First-principles data

- CoRuCu4 (R-3m), on the lattice of CoNiCu4: GGA-PBEsol magnetic moment per atom 0.47 μ_B/atom